{"compound": "NiAg", "space_group": "R-3m", "method": "EAM (force field)", "G_Hill [GPa]": 37.02, "aggregate Young's modulus Y (VRH) [GPa]": 101.2, "c11 [GPa]": 189.7, "c12 [GPa]": 100.7, "c13 [GPa]": 90.72, "c33 [GPa]": 200.2}
{"compound": "NbTa2Si6", "space_group": "C222", "method": "MACE-MPA-0 (machine-learned potential)", "G_Hill [GPa]": 154.3, "aggregate Young's modulus Y (VRH) [GPa]": 383.1, "VRH Poisson's ratio": 0.241, "isotropic aggregate V_P [km s⁻¹]": 7.557, "transverse wave speed c_T in a polycrystalline solid [km s⁻¹]": 4.415, "Debye characteristic temperature from elastic data [K]": 597.5}